K2Co(SO4)2·6H2O in P21/c by r2SCAN+U -> heat of formation -1.43 eV atom⁻¹
Rb3Bi(PO4)2 in P-3m1 by r2SCAN meta-GGA -> heat of formation -2.26 eV atom⁻¹
C16H14CuO6 in P21/c by r2SCAN+rVV10 -> heat of formation -0.33 eV atom⁻¹
Ca2Pd4AlSn3 in P-4m2 by r2SCAN meta-GGA -> heat of formation -0.72 eV atom⁻¹
Pt6Ga8Ge in R-3 by r2SCAN meta-GGA -> heat of formation -0.58 eV atom⁻¹
Ca3Cu2Sn3 in C2/m by r2SCAN meta-GGA -> heat of formation -0.47 eV atom⁻¹
NaLi2RhH6 in P-3m1 by r2SCAN meta-GGA -> heat of formation -0.42 eV atom⁻¹
Ba4OSe2S in Imma by r2SCAN+rVV10 -> heat of formation -2.40 eV atom⁻¹
Ba2La2MgTi3O12 in P-3 by r2SCAN meta-GGA -> heat of formation -3.48 eV atom⁻¹
KSb2(PO4)(SO4)2 in P-1 by r2SCAN meta-GGA -> heat of formation -1.76 eV atom⁻¹
Rb2CuRhBr6 in P-3m1 by r2SCAN+rVV10 -> heat of formation -1.09 eV atom⁻¹
Rb2Np3O8(TeO3)2 in P-1 by r2SCAN meta-GGA -> heat of formation -2.41 eV atom⁻¹
Ti5Ru6As in Immm by r2SCAN meta-GGA -> heat of formation -0.75 eV atom⁻¹
MgVPd4 in P4/mmm by r2SCAN meta-GGA -> heat of formation -0.38 eV atom⁻¹
C14H15FO3S in P-1 by r2SCAN+rVV10 -> heat of formation -0.29 eV atom⁻¹
Bi7Cu4S12 in C2/m by r2SCAN meta-GGA -> heat of formation -0.33 eV atom⁻¹
Sr2YbI6 in P-31m by r2SCAN+rVV10 -> heat of formation -1.83 eV atom⁻¹
La6MgAl5 in Cmmm by r2SCAN meta-GGA -> heat of formation -0.34 eV atom⁻¹
Sc2NiRhIn4 in Amm2 by r2SCAN meta-GGA -> heat of formation -0.53 eV atom⁻¹
Ta4Nb3Mo2 in P-1 by r2SCAN meta-GGA -> heat of formation -0.07 eV atom⁻¹
ZrTeS in P63mc by r2SCAN+rVV10 -> heat of formation -1.42 eV atom⁻¹
ScFeRuP2 in I-4m2 by r2SCAN meta-GGA -> heat of formation -0.90 eV atom⁻¹
Ca3U2PuN6 in C2/m by r2SCAN meta-GGA -> heat of formation -1.54 eV atom⁻¹
CaAl4Se7 in Pmn21 by r2SCAN+rVV10 -> heat of formation -1.17 eV atom⁻¹
FeTaTe4 in C2/m by r2SCAN+rVV10 -> heat of formation -0.25 eV atom⁻¹
Y8Se in P-62m by r2SCAN meta-GGA -> heat of formation -0.41 eV atom⁻¹
TiCu4Zn in F-43m by r2SCAN meta-GGA -> heat of formation -0.07 eV atom⁻¹
KInPu2Cl8 in P2/m by r2SCAN+rVV10 -> heat of formation -2.20 eV atom⁻¹
Ca8RhAg2 in C2/m by r2SCAN meta-GGA -> heat of formation -0.18 eV atom⁻¹
ordered Ta0.75Nb0.25 in Cmcm by r2SCAN meta-GGA -> heat of formation 0.00 eV atom⁻¹
Y2Co3NiP4 in P-4m2 by r2SCAN meta-GGA -> heat of formation -1.03 eV atom⁻¹
CaCo2Sn2 in C2/m by r2SCAN meta-GGA -> heat of formation -0.11 eV atom⁻¹